Calculated properties

We ran optB88-vdW on the (110) RuWTi<sub>2</sub> surface in P4/mmm (film thickness 4.3 Å) (remark: doubtful: it includes the strain energy of another functional's geometry) and found that its surface energy is 2.6 J/m^2.
When the (11-20) surface of KNaCd2Sb2 in P-3m1 (9.6 Å film) is calculated with HSE06 hybrid DFT, the surface energy is 0.3 J/m^2.
When the (010) AlTa<sub>3</sub> surface in Cmcm (film thickness 14.2 Å) is calculated with PET-MAD-S 1.6 (machine-learned potential), the surface energy is 2.6 J/m^2.
When the (110) AgAuZr<sub>2</sub> surface in P4mm (film thickness 9.8 Å) is calculated with rVV10 (remark: doubtful: it includes the strain energy of another functional's geometry), the surface energy is 1.7 J/m^2.
When the (100) AlNi<sub>2</sub>Nd<sub>2</sub> surface in Immm (film thickness 4.1 Å) is calculated with DFT (PBEsol), the surface energy is 1.2 J/m^2.
We ran r2SCAN+SOC on the (001) InScLa surface in P4/nmm (film thickness 7.8 Å) and found that its surface energy is 0.6 J/m^2.
When the (110) Hf<sub>5</sub>CN<sub>4</sub> surface in C2/m (film thickness 9.1 Å) is calculated with r2SCAN meta-GGA, the surface energy is 2.8 J/m^2.
When the (100) surface of Zr5TiC6 in C2/m (20.8 Å film) is calculated with vdW-DF-C09 (remark: doubtful: it includes the strain energy of another functional's geometry), the surface energy is 2.0 J/m^2.
When the (001) Ta<sub>3</sub>Li<sub>2</sub>N<sub>5</sub> surface in C2/m (film thickness 9.6 Å) is calculated with HSE06 hybrid DFT (remark: doubtful: it includes the strain energy of another functional's geometry), the surface energy is 2.0 J/m^2.
When the (001) surface of PbSeO4 in P21/c (7.0 Å film) is calculated with DFT (PBEsol), the surface energy is 0.2 J/m^2.
We ran r2SCAN meta-GGA on the (11-20) Bi<sub>2</sub>Sr<sub>3</sub> surface in P-3m1 (film thickness 8.4 Å) and found that its surface energy is 0.5 J/m^2.
We ran r2SCAN meta-GGA on the (001) surface of HfTi4N4 in I4/m (6.3 Å film) and found that its surface energy is 1.6 J/m^2.
We ran optPBE-vdW on the (001) surface of HfTiGe in I4/mmm (22.1 Å film) (remark: doubtful: it includes the strain energy of another functional's geometry) and found that its surface energy is 1.9 J/m^2.
When the (101) TiZr<sub>2</sub>O<sub>6</sub> surface in P4<sub>2</sub>/mnm (film thickness 8.5 Å) is calculated with HSE06 hybrid DFT, the surface energy is 1.1 J/m^2.
When the (0001) surface of Cu3Sn in P63/mmc (8.5 Å film) is calculated with DFT-LDA (remark: doubtful: it includes the strain energy of another functional's geometry), the surface energy is 1.3 J/m^2.
When the (11-20) Pb<sub>2</sub>MgS<sub>3</sub> surface in P-3m1 (film thickness 12.0 Å) is calculated with MS1 (remark: doubtful: it includes the strain energy of another functional's geometry), the surface energy is 0.3 J/m^2.
We ran PET-OMat-S (machine-learned potential) on the (10-11) W<sub>3</sub>Te<sub>4</sub> surface in R-3 (film thickness 14.1 Å) and found that its surface energy is 0.3 J/m^2.
We ran DFT (PBEsol) on the (001) W<sub>2</sub>Nb<sub>2</sub>TaSi<sub>10</sub> surface in Fmmm (film thickness 11.4 Å) and found that its surface energy is 2.6 J/m^2.
We ran PET-MAD-S 1.6 (machine-learned potential) on the (11-20) surface of Pb3Sn2Se4Te in R3m (8.6 Å film) and found that its surface energy is 0.2 J/m^2.
When the (100) surface of Pb3CdS4 in Imm2 (8.1 Å film) is calculated with r2SCAN meta-GGA, the surface energy is 0.3 J/m^2.
We ran r2SCAN meta-GGA on the (100) ordered In<sub>0.6</sub>Ga<sub>0.4</sub>As<sub>0.4</sub>Sb<sub>0.6</sub> surface in I-4m2 (film thickness 4.4 Å) and found that its surface energy is 0.4 J/m^2.
When the (100) CuScMg<sub>2</sub> surface in I4/mmm (film thickness 6.7 Å) is calculated with r2SCAN meta-GGA, the surface energy is 1.1 J/m^2.
We ran r2SCAN+rVV10 on the (110) sphalerite-type CdSe surface (film thickness 8.6 Å) (remark: doubtful: it includes the strain energy of another functional's geometry) and found that its surface energy is 0.5 J/m^2.
We ran DFT (PBEsol) on the (001) TaZr<sub>4</sub>N<sub>4</sub> surface in I4/m (film thickness 4.6 Å) and found that its surface energy is 1.8 J/m^2.